At the DFT (PBE) level, orthorhombic Zr₂Ga₇Ge (Imm2, No. 44) (without spin polarization) shows a formation energy of -0.35 eV/atom. According to hybrid DFT (HSE06), trigonal TlSc₂O₃Cl₃ (P3̄m1, No. 164) has a calculated least direct gap of 2.32 eV.